First-principles data

Formula; Symmetry; Case; Method; Remark; Result
Ta5N6; P63/mcm; Fe on Ta's site, the lowest of the inequivalent sites; DFT (r2SCAN); "not checked against measurements; the ideal crystal is unstable in this method"; solution energy (against bulk Fe and bulk Ta) 1.15 eV
Ni2Si; Pnma, orthorhombic; Ag on the Ni site (AgNi), energetically preferred site among the inequivalent ones; DFT (r2SCAN); not checked against measurements; solution energy (against bulk Ag and bulk Ni) 2.07 eV
extra Tl atom in FSG dielectric (SiOF) (7% F); -; +3 charge state, Fermi level at the middle of the gap, averaged over supercells using the most stable site in each; DFT (r2SCAN); "not checked against measurements; the glass is a bond-switching model"; "solution energy (against bulk Tl) 9.83 eV; solution energy (against a free Tl atom) 7.75 eV"
an extra La atom in amorphous CaMgSi2O6; -; charge +3, Fermi level at mid-gap, mean over cells' lowest sites; r2SCAN+rVV10 on r2SCAN geometries; "not checked against measurements; a learned potential made the glass"; "solution energy (against bulk La) -4.59 eV; solution energy (against a free La atom) -8.81 eV"